[SevenNet-l3i5+D3(BJ) (machine-learned potential)] rhombohedral HgCdSeTe in R3m, +2% biaxial strain in the (0001) plane: energy relative to the unstrained structure = 5.517 meV atom⁻¹, average in-plane normal stress (+ tensile, − compressive) = 1.373 GPa